With SevenNet-0 (machine-learned potential), we obtain for indium copper antimonide (InCu₂Sb) (space group P-6m2) a formation energy of 0.0 eV/atom.